First-principles data

Crystal; Symmetry; System; Functional; Remark; Substitutional energy [eV]
Hf2 Se6 Zr1; P-3m1, trigonal; I_{Se} center (site 1 of 3), site fraction 1/24; DFT-r2SCAN; doubtful: it includes the strain energy of another functional's geometry; 0.76
Al6 Ga1; R-3m, rhombohedral; Pb_{Al} center (site 2 of 3), site fraction 1/24; PET-OMat-S (machine-learned potential); -; 1.48
sinoite (disilicon dinitride oxide); -; Al_{Si} center, site fraction 1/12; DFT-PBEsol; -; 1.87
zinc-blende boron arsenide; -; P_{As} center, site fraction 1/27; optB88-vdW; doubtful: it includes the strain energy of another functional's geometry; -0.77
tantalum disilicide; P3₂12, trigonal; As_{Si} center, site fraction 1/18; PW91; doubtful: it includes the strain energy of another functional's geometry; 0.58
C1 N1 Ti2; P4/mmm, tetragonal; Nb_{Ti} center (next to 2 C and 4 N), site fraction 1/16; PET-MAD-S 1.6 (machine-learned potential); -; 1.25
zinc tin phosphide; P-4m2, tetragonal; Ge_{P} center, site fraction 1/16; r²SCAN+D3(BJ); -; 1.43
Al2 As1 In1 P2; P3m1, trigonal; Se_{As} center, site fraction 1/9; DFT-PBEsol; doubtful; 0.19
Pb2 Pd1; I4/mcm, tetragonal; Cu_{Pd} center, site fraction 1/8; MACE-MPA-0 (machine-learned potential); -; 0.93
B2 MgAu; -; Zn_{Au} center, site fraction 1/16; DFT-r2SCAN; doubtful; 0.97
Ga1 In5 P6; Pm, monoclinic; Ge_{In} center (site 1 of 5), site fraction 1/10; DFT (LDA); -; 1.00
titanium trialuminide; C2/m, monoclinic; Mn_{Ti} center, site fraction 1/6; PW91; doubtful: it includes the strain energy of another functional's geometry; 0.41
Al6 Ta1 Ti1; Cmmm, orthorhombic; Sn_{Al} center (site 3 of 3), site fraction 1/24; SevenNet-0 (machine-learned potential); -; 0.83
Mo1 Te4 W1; P-6m2, hexagonal; Sc_{Mo} center, site fraction 1/4; MACE-MPA-0 (machine-learned potential); doubtful: it includes the strain energy of another functional's geometry; -0.87
Cd4 S1 Se3; P-43m, cubic; In_{Cd} center, site fraction 1/16; DFT (LDA); doubtful: it includes the strain energy of another functional's geometry; 0.65
Se2 Te2 V1 W1; P-6m2, hexagonal; S_{Se} center, site fraction 1/8; rVV10; -; -0.51
CuGaS2; R-3m; Hg substituting for Ga, 1 in 7; DFT-r2SCAN; -; 1.69
C5 Ge1 Si6; P1, triclinic; N_{C} center (site 3 of 5), site fraction 1/10; PET-OMAD-S (machine-learned potential); -; -0.24
SrS2; I4/mcm; P substituting for S, 1 in 16; DFT-r2SCAN; -; 1.80
Mg2 N4 Si1 Sn1; C2, monoclinic; Ge_{Si} center, site fraction 1/4; LAK; doubtful: it includes the strain energy of another functional's geometry; 2.38
NaCuSe; P4/nmm; Cd substituting for Cu, 1 in 8; DFT-PBEsol; -; 0.90
Mo1 Se2 Te2 W1; P-6m2, hexagonal; Nb_{W} center, site fraction 1/4; DFT (LDA); doubtful: it includes the strain energy of another functional's geometry; -1.19
C1 Mo1 N1 Ta1; P-6m2, hexagonal; P_{N} center, site fraction 1/8; DFT-r2SCAN; doubtful: it includes the strain energy of another functional's geometry; 1.61
Mo1 S2 Se2 Ta1; P3m1, trigonal; As_{S} center (next to 3 Mo), biaxial ε_∥ = -1.5% on (0001), doping level 1/8; MACE-MPA-0 (machine-learned potential); doubtful: it includes the strain energy of another functional's geometry; 1.40